First-principles data

With r²SCAN on r²SCAN+rVV10 geometries, we obtain for the reaction Si-O + H2O → Si-OH + H-O of one molecule with one Si-O bond in amorphous organosilica (SiCOH) with a quarter of its siloxane linkages replaced by Si-CH$_2$-Si (represented by Si$_{32}$C$_{16}$O$_{48}$H$_{32}$) (at one Si–O–Si linkage of 162°, 1.62 Å breaking bond selected for a low-energy final state, target Si bonded to 4 O, leaving O to 2 Si) (remark: the same calculation in r2SCAN+rVV10 missed its lab check on reaction energies; the glass is a bond-switching model) an energy of the product minus that of the free molecule plus the empty glass of -0.26 eV.
Calculations on CH$_3$C(O)CHC(CH$_2$)O_ad → CH$_3$C(O)CHCCH$_2$_ad + O_ad on PtSi (011) (Si-terminated, axes b < a < c) with r²SCAN+rVV10//rev-vdW-DF2 (remark: not checked against measurements; the surface itself rearranges) yield an energy change of the surface reaction, each species adsorbed on its own of 0.13 eV.
With optB88-vdW//rev-vdW-DF2, we obtain for the elementary step Al(CH$_3$)$_2$Cl$_2$* → Al(CH$_3$)Cl$_2$* + CH$_3$* on NiAl(110) with mixed Al/Ni termination (remark: this method puts whole depositions too far uphill) an energy change of the surface reaction, each species adsorbed on its own of -0.13 eV.
With rev-vdW-DF2, we obtain for the reaction CH3Cl* → CH3* + Cl* on N/Ti-terminated TiN(100) (remark: not checked against measurements) an energy change of the surface reaction, each species adsorbed on its own of -1.43 eV.
With RPBE//rev-vdW-DF2, we obtain for the reaction CCCCC* → CCCC* + C* on Al/Rh-terminated RhAl(110) (remark: not checked against measurements) an energy change of the surface reaction, each species adsorbed on its own of 1.18 eV.
With rev-vdW-DF2//r²SCAN+rVV10, we obtain for the reaction HfCp(NMe2)3 → Hf(C5H5)(NMe2)2* + NMe2* (HfCp(NMe2)3 = (cyclopentadienyl)tris(dimethylamido)hafnium) at a full inhibitor layer of isopropanol (bound by iPrOH → C3H7O* + ½ H2; 4.0 per nm²), less one molecule per cell, on clean W(110) (lateral cell area: 1.48 nm²) (remark: not checked against measurements; a product has no bond to the surface, and might desorb; the inhibitors move aside, over an unknown barrier) a ΔE, separated reactants → adsorbed products of 0.98 eV.
With RPBE//rev-vdW-DF2, we obtain for H elimination from adsorbed cyclo[CCHCHCHCH] to adsorbed cyclo[CCCHCHCH] plus adsorbed H on the Si-terminated TaSi$_2$(10$\bar{1}$2) surface (remark: not checked against measurements; the surface itself rearranges) an energy change of the surface reaction, each species adsorbed on its own of 0.03 eV.
With rev-vdW-DF2//r²SCAN+rVV10, we obtain for the reaction Ru(tmm)(CO)3 → C7H5O3Ru* + H* (by C-H scission; Ru(tmm)(CO)3 = tricarbonyl(trimethylenemethane)ruthenium) on Cu$_2$O(100) with 5.6×10¹⁴ cm⁻² bridging OH (copper native oxide model) (lateral cell area: 1.43 nm²) (remark: not checked against measurements) a reaction energy to the adsorbed products relative to the separated reactants (annealed surface) of -0.05 eV.
With r²SCAN+rVV10//rev-vdW-DF2, we obtain for the splitting of SiH$_3$CH$_3$* into CH$_3$* and SiH$_3$* on the silicon-terminated (021) face of ZrSi$_2$ (c the shortest axis, b the longest) (remark: not checked against measurements) an energy change of the surface reaction, each species adsorbed on its own of -1.48 eV.
Calculations on the reaction O-SiH(NMe2)2* → O-SiH2(NMe2)* + MeN=CH2 (β-hydride elimination; following O-H* + SiH(NMe2)3 → O-SiH(NMe2)2* + HNMe2; the grafted Si is bonded to one O of the surface) on α-cristobalite SiO$_2$(101) terminated by 4.9 non-geminal single silanol groups per nm² (1.63 nm² slab cell) with HSE06-D3(BJ)//r²SCAN+rVV10 (remark: not checked against measurements) yield an energy change of reaction, final state = separated products of 2.34 eV, a reaction energy to separated products at the most favourable site found of 2.13 eV, an energy of reaction to the adsorbed products (desorption not included) of 1.66 eV and a product desorption energy of 0.68 eV.
Calculations on CH$_2$* → CH* + H* on the Al-terminated Al$_3$Ta(110) surface with optB88-vdW//rev-vdW-DF2 (remark: not checked against measurements) yield an energy change of the surface reaction, each species adsorbed on its own of 0.64 eV.
With r²SCAN+rVV10, we obtain for the reaction Si-O + HF → Si-F + H-O of one molecule with one Si-O bond in BPSG dielectric containing three boron and two phosphorus atoms per 14 silicon atoms (represented by Si$_{28}$B$_6$P$_4$O$_{75}$) (mean value for 3 representative bonds) (remark: this method missed its lab check on reaction energies; the glass is a bond-switching model) an energy of the product minus that of the free molecule plus the empty glass of -0.09 eV.
Calculations on the reaction Si-H* + B2H6 → Si-B2H5* + H2 on Si(110) covered by a monolayer of hydrogen (one atom bound to each uppermost Si) (lateral cell area: 1.25 nm²) with HSE06-D3(BJ)//r²SCAN+rVV10 (remark: not checked against measurements; the gaseous product is hardly bound there) yield a ΔE, separated reactants → adsorbed products of 0.99 eV.
Calculations on the reaction CN* → C* + N* on Si-terminated C49-TiSi2(021) (axes a < c < b) with RPBE//rev-vdW-DF2 (remark: not checked against measurements) yield an energy change of the surface reaction, each species adsorbed on its own of -1.13 eV.
With r²SCAN+rVV10//rev-vdW-DF2, we obtain for the reaction of adsorbed cyclo[CCCH$_2$CH$_2$CHCHCH$_2$CH] with adsorbed O to adsorbed cyclo[CCCH$_2$CHCHCHCH$_2$CH] and OH on Rh(211) (remark: not checked against measurements; the slab's lower magnetic state isn't used) an energy change of the surface reaction, each species adsorbed on its own of -0.23 eV.
Calculations on the dissociation of adsorbed CH$_2$CCHC into adsorbed CHCCHC and H on Ir(111) with RPBE//rev-vdW-DF2 (remark: not checked against measurements) yield an energy change of the surface reaction, each species adsorbed on its own of 0.25 eV.